Computed values

According to transition-state theory on rev-vdW-DF2//r²SCAN+rVV10, the reaction HfCp(OMe)3 → C8H13HfO3* + H* (by C-H scission; HfCp(OMe)3 = (cyclopentadienyl)trimethoxohafnium) at a full inhibitor layer of butanethiol (bound by BuSH → C4H9* + S* + ½ H2; 2.7 per nm²), less one molecule per cell, on clean W(110) (supercell area 1.48 nm², p$_{gas}$ = 10 Pa) (remark: not checked against measurements; assumes that the H is carried off; with estimated vibrations) has a log10 of the net rate per site in s⁻¹, ignoring competing reactions (150 °C) of 4.1, a log10 of the net rate per site in s⁻¹, ignoring competing reactions (250 °C) of 2.5 and a log10 of the net rate per site in s⁻¹, ignoring competing reactions (350 °C) of 0.9.